First-principles data

With HSE06 on r²SCAN geometries, we obtain for heavily zinc-doped germanium (Fd-3m, 3.12% of sites substituted, 1.4×10²¹ cm⁻³) (neutral dopants in a periodic supercell, undoped r2SCAN lattice parameters, without SOC, CBM taken at L) (remark: not checked against measurements) a spectral weight of the unfolded band at the Fermi surface of 66 %, a Zn character of the band at the Fermi surface of 4.2 % and a projection of the pristine host band onto the atom the dopant replaces, at the Fermi surface of 3.1 %.

With HSE06 on r²SCAN geometries, we obtain for Sb-doped CdTe (F-43m, 9.0×10²⁰ cm⁻³, 6.25% of Te sites substituted) (neutral dopant repeated periodically, cell clamped at the dopant-free r2SCAN+rVV10 lattice, SO coupling ignored) (remark: not checked against measurements) a spectral weight of the unfolded band at the Fermi surface of 64 %, a Sb character of the band at the Fermi surface of 22 % and a projection of the pristine host band onto the atom the dopant replaces, at the Fermi surface of 5.3 %.